According to r²SCAN ΔSCF on r²SCAN+rVV10 geometries, a surface W atom (bonded to 10 W, and to O of the adsorbate; 0.1 Å above the adsorbate-free surface's top heavy atom; one of 2 alike) beside intact adsorbed hexafluoroacetylacetone (enol) on bare W(110) surface (θ = 0.88 nm⁻²) (remark: its lab check passed, but had no case like this) has a W 4f7/2 binding energy (referenced to the Fermi level, calibrated to one measured line) of 31.38 eV, a W 4f7/2 core-level shift with respect to the substrate line of -0.01 eV, a W 4f7/2 BE shift from the substrate line (initial-state part only) of 0.18 eV and a W 4f7/2 XPS shift due to final-state effects, measured from the substrate's own peak of -0.19 eV.